Simulation summary

| Formula | Symmetry | Method | Shear modulus [GPa] | Young's modulus [GPa] |
|---|---|---|---|---|
| Al2CS | I-42d | r²SCAN | 75 | 186 |
| LiBiBr4 | P2/c | r2SCAN+rVV10 | 10 | 27 |